DFT results

- B-Ta2O5 [C2/c, No. 15], F_i: hybrid DFT (HSE06) (remark: a lower state may be missing; the guest may have taken a host atom's site; this method missed its lab check) highest stable charge state 3 e
- anatase TiO2, Pd_i: r²SCAN with HSE06 band edges (remark: a further charge may be stable; a lower state may be missing) highest stable charge state 4 e, lowest stable net charge 0.00 e
- alpha-Si3N4 [P31c], interstitial Fe: hybrid DFT (HSE06) (remark: a lower state may be missing; a further charge may be stable; this method missed its lab check) highest stable charge state 2 e
- zinc-blende GaP [F-43m], Sn on Ga's site: hybrid DFT (HSE06) (remark: a further charge may be stable; this method missed its lab check) highest stable charge state 1 e, lowest stable net charge 0.00 e
- wurtzite ZnO, C_i: DD-RSH-CAM (remark: a lower state may be missing; a further charge may be stable; this method missed its lab check) highest stable charge state 4 e, lowest stable net charge 0.00 e
- α-SnO [P4/nmm], interstitial Cu: r²SCAN+rVV10 with HSE06 band edges (remark: a lower state may be missing; this method missed its lab check) highest stable charge state 1 e, lowest stable net charge 0.00 e
- zincblende InAs [F-43m, No. 216], I_As: r²SCAN+rVV10 with HSE06 band edges (remark: a further charge may be stable; this method missed its lab check) highest stable charge state 2 e, lowest stable net charge 0.00 e
- monoclinic ZrO2 [P21/c, No. 14], La_Zr: r²SCAN with HSE06 band edges (remark: this method missed its lab check) highest stable charge state 1 e, lowest stable net charge -1 e
- cubic ZnTe, Sb_Zn: DD-RSH-CAM (remark: a charge may not be stable; a further charge may be stable) highest stable charge state 2 e
- C [Fd-3m, No. 227], Mg_i: DD-RSH-CAM (remark: the carriers may be the host's own; a lower state may be missing; a further charge may be stable; this method missed its lab check) highest stable charge state 2 e, lowest stable net charge 0.00 e
- corundum-type Ga2O3, Si_O: r²SCAN with HSE06 band edges (remark: a further charge may be stable) highest stable charge state 6 e
- zincblende GaSb, Ge_Ga: DD-RSH-CAM (remark: this method missed its lab check) highest stable charge state 1 e, lowest stable net charge 0.00 e
- 3C-SiC [F-43m], Mn on C's site: r²SCAN with HSE06 band edges (remark: a further charge may be stable; this method missed its lab check) highest stable charge state 2 e, lowest stable net charge 0.00 e
- wurtzite CdS [P63mc, No. 186], B_Cd: hybrid DFT (HSE06) (remark: this method missed its lab check) highest stable charge state 1 e, lowest stable net charge 0.00 e
- α-TeO2, Cl_O: DD-RSH-CAM (remark: this method missed its lab check) highest stable charge state 1 e, lowest stable net charge -1 e
- As2Se3 [C2/m, No. 12], Hf_As, on the 4i site with 6 Se neighbours at a mean 2.68 Å: r²SCAN+rVV10 with HSE06 band edges (remark: this method missed its lab check) highest stable charge state 1 e, lowest stable net charge -1 e
- Sn vacancy (V_Sn) in a free-standing puckered SnS monolayer: dielectric-dependent range-separated hybrid r²SCAN most positive stable charge state 2 e, lower end of the range of stable charges -2 e
- In4AsP3 [P-43m], interstitial Na, an ordered alloy: DD-RSH-CAM (remark: a lower state may be missing; this method missed its lab check) highest stable charge state 1 e, lowest stable net charge 0.00 e
- zincblende BAs, S_As: r²SCAN with HSE06 band edges (remark: a further charge may be stable; this method missed its lab check) highest stable charge state 1 e, lowest stable net charge 0.00 e
- substitutional Nb on the Zr site in freestanding 1T-ZrSe2 monolayer: dielectric-dependent range-separated hybrid r²SCAN most positive stable charge state 1 e, lower end of the range of stable charges -2 e
- ScAl7N8 [Cm], Ti on Al's site, an ordered alloy, on the 2a site with 4 N neighbours at a mean 1.91 Å: hybrid DFT (HSE06) (remark: this method missed its lab check) highest stable charge state 1 e, lowest stable net charge -1 e
- 2H-AlN, Ti_Al: hybrid DFT (HSE06) (remark: this method missed its lab check) highest stable charge state 1 e, lowest stable net charge -1 e
- hexagonal BN, Ta_i: hybrid DFT (HSE06) (remark: a lower state may be missing; this method missed its lab check) highest stable charge state 2 e, lowest stable net charge -1 e
- zircon-type HfSiO4, B_O: DD-RSH-CAM (remark: a further charge may be stable) highest stable charge state 5 e, lowest stable net charge -3 e
- 2H-MoSe2 [P63/mmc], interstitial Ta: DD-RSH-CAM (remark: a lower state may be missing; a charge may not be stable; a further charge may be stable; this method missed its lab check) highest stable charge state 3 e
- Si2CN4 [Aea2, No. 41], Al_i: hybrid DFT (HSE06) (remark: a lower state may be missing; a further charge may be stable; this method missed its lab check) highest stable charge state 3 e
- sellaite (MgF2), Fe_Mg: hybrid DFT (HSE06) (remark: this method missed its lab check) highest stable charge state 1 e, lowest stable net charge -1 e
- zinc-blende AlP [F-43m], Sn on P's site: DD-RSH-CAM (remark: a charge may not be stable; this method missed its lab check) highest stable charge state 2 e
- HfO2 [P42/nmc, No. 137], Bi_Hf: r²SCAN with HSE06 band edges (remark: this method missed its lab check) highest stable charge state 1 e, lowest stable net charge -1 e
- B-Nb2O5, W_Nb: hybrid DFT (HSE06) (remark: a lower state may be missing; a further charge may be stable) highest stable charge state 1 e
- ZnInGaO4 [R3m], Ce on Ga's site: r²SCAN with HSE06 band edges (remark: a further charge may be stable; not checked against measurements) highest stable charge state 1 e, lowest stable net charge 0.00 e
- ferroelectric LiTaO3 [R3c], interstitial Mg: r²SCAN with HSE06 band edges (remark: a lower state may be missing; the guest may have taken a host atom's site; a further charge may be stable) highest stable charge state 2 e